When GaB$_2$N$_2$As in Cm (+2.4% biaxial strain in the (001) plane, other dimensions held) is calculated with LDA (remark: doubtful), the directionally averaged hole effective mass (harmonic mean) is 0.305 m0.

We ran WC on Sc$_2$YLaO$_6$ in Pm (at 4.5 GPa) and found that its directionally averaged hole effective mass (harmonic mean) is 2.357 m0.

We ran GLLB-SC on PbMgCl$_2$Br$_2$ in Cm and found that its directionally averaged hole effective mass (harmonic mean) is 1.132 m0.

We ran PBE+D3 on BiPb$_6$Na$_2$SbO$_{12}$ in R$\bar{3}$ and found that its directionally averaged hole effective mass (harmonic mean) is 1.139 m0.

We ran PBEsol on a sheet of WSSe and found that its directionally averaged hole effective mass (harmonic mean) is 0.460 m0.

When CuGaW2O8 in P2 is calculated with PBE (remark: doubtful), the directionally averaged hole effective mass (harmonic mean) is 3.302 m0.

We ran LAK on ZnPbSe$_2$ in P3m1 (at 2 GPa) and found that its directionally averaged hole effective mass (harmonic mean) is 0.491 m0.

We ran r2SCAN on TiHfPb$_2$O$_6$ in Fm$\bar{3}$m (-1.2% uniaxial strain along [110]) (remark: doubtful) and found that its directionally averaged hole effective mass (harmonic mean) is 0.473 m0.